Computed values

When CrMnAlSb (space group P2$_1$) is calculated with r2SCAN+rVV10, the density of states N(E) averaged over approximately E$_F$ ± 0.2 eV is 0.548 states/eV per atom, the near-E$_F$ spin polarization is -68.35 % and the largest local magnetic moment (spin contribution) is 2.936 Bohr magnetons.

When a neutral germanium monovacancy (VGe) (site 10 of 15) in ordered Ge$_{0.9375}$Si$_{0.0625}$ (space group P3m1) (48-atom supercell, Si-rich conditions) is calculated with PET-OMat-S (machine-learned potential), the energy of formation is 2.37 eV.

We ran HSE on In$_4$Sb$_3$N (space group P$\bar{4}$3m) and found that its computed electronic band gap is 0.00 eV.

We ran PET-OMat-S+D3(BJ) (machine-learned potential) on Ga$_8$Te$_4$SeS$_3$ (space group P3m1) (remark: doubtful: the cell and its end members may not have kept one structure) and found that its energy relative to the composition-weighted average of Ga$_2$TeSe and Ga$_2$TeS in their P$\bar{6}$m2 forms is 1.592 meV atom⁻¹.

We ran MACE-MPA-0 (machine-learned potential) on the (100) surface plane of CoNiB$_2$ (space group C2/m) (thickness t = 3.6 Å) and found that its surface energy γ is 2.08 J m-2.

We ran GGA-PBE on zinc at the aluminum position (ZnAl) in Hf$_5$Al$_2$C$_3$ (space group C2/m) (1 in every 6 substituted) and found that its cell length a is 5.688 Å, its cell length b is 3.284 Å, its cell length c is 17.12 Å, its mean dopant-site bond length (CN = 12) is 3.145 Å and its change in average atomic volume is -0.048 %.

When a sheet of Pt3Se4Te2 (space group P3m1) (1 layer) is calculated with vdW-DF-cx, the cleaving energy is 0.60 J m-2.

We ran LDA on IrPtGe$_2$ (space group Pmn2$_1$) and found that its cell length a is 3.658 Å, its cell length b is 5.504 Å, its cell length c is 6.158 Å, its density ρ is 14.27 g/cm³, its average nearest-neighbour interatomic distance is 2.459 Å and its smallest interatomic separation is 2.445 Å.

When Pt$_2$Ni$_2$Ga$_3$Al$_3$ (space group Pm) is calculated with GGA-PBE, the formation energy is -0.64 eV/atom.

We ran GGA-PBEsol on a neutral lithium-on-niobium antisite (LiNb) in LiZnNbO$_4$ (space group P4$_1$22) (28 atoms per supercell) and found that its total spin moment per cell is 3.999 Bohr magnetons and its largest local magnetic moment (spin contribution) is 0.865 Bohr magnetons.

We ran GGA-PBEsol on antimony at the silicon position (SbSi) in CrB-type CaSi (Sb doping level: 6.25%) (remark: doubtful: the average over energy may be far from the value at the Fermi level itself, and can even change the other way) and found that its density of states N(E) averaged over approximately E$_F$ ± 0.4 eV is 0.447 states/eV per atom.

When the (010) surface plane of LuYNi$_2$In (space group Amm2) (thickness t = 5.7 Å) is calculated with GGA-PBEsol, the density of states N(E) averaged over approximately E$_F$ ± 0.2 eV is 0.798 states/eV per atom.

We ran RPBE on the (100) surface of PdNiGe (space group P4/nmm) (5.5 Å film) (remark: doubtful: it includes the strain energy of another functional's geometry) and found that its surface energy γ is 1.38 J m-2.

We ran GGA-PBE on a neutral Ge vacancy (site 4 of 4) in Ge6TeSe5 (space group Cm) (36-atom cell, from the pure elements) (remark: doubtful: it includes the strain energy of another functional's geometry) and found that its energy of formation is 0.34 eV.

When the (11$\bar{2}$0) surface plane of ordered AlP$_{0.5}$Sb$_{0.5}$ (space group R3m) (thickness t = 10.3 Å) is calculated with GGA-PBEsol, the valence band maximum below the vacuum level is 4.98 eV.

We ran LDA on a neutral interstitial oxygen atom (O$_\text{i}$) in Cu$_3$Ge (space group P$\bar{6}$m2) (36-atom supercell, Cu-rich conditions) (remark: doubtful: it includes the strain energy of another functional's geometry) and found that its energy of formation is -1.25 eV.